Compound & Symmetry & System & Theory & Volume [Å³ per atom] \\
\hline
LaYMo2N6 & Pm & +1.2% uniaxial strain along [001] & r2SCAN meta-GGA & 16 \\